[PBEsol] AlRu3Ta2 (101) surface [P4/mmm], 11.8 Å thick film: work function = 3.90 eV
[HSE12s] Pt4CuSn [C2/m], (100) surface, 8.8 Å film: work function = 5.08 eV
[PBEsol] Rh2ScZr (110) surface [Fm-3m], 6.8 Å thick film: work function = 4.11 eV
[PBEsol] Au3V (100) surface [P4/nmm], 4.7 Å thick film: work function = 4.71 eV
[r2SCAN] Ru2CoNiAl4 [I4/mmm], (100) surface, 6.2 Å film: work function = 4.88 eV
[HSE06] InGa2Te4 [I-42m], (101) surface, 16.3 Å film: work function = 5.26 eV
[PBEsol+D3(BJ)] AuBi2Sn (100) surface [Pmmn], 5.9 Å thick film: work function = 4.28 eV
[HSEsol] AsBa2 (100) surface [I4/mmm], 7.4 Å thick film: work function = 2.49 eV
[HSE06] Ca2Pd3Sc, (101) film, ~10 Å thick, indexed on the ordered crystal's axes, outermost Ca replaced by Sr: work function = 2.96 eV
[HSE06] AlAu4 (001) surface [P2_13], 3.5 Å thick film (remark: doubtful): work function = 4.77 eV
[HSE06] IrMgNiSc (110) surface [F-43m], 4.4 Å thick film (remark: doubtful): work function = 3.54 eV
[r2SCAN+SOC] AsLaNRu (100) surface [P4/nmm], 8.1 Å thick film: work function = 3.17 eV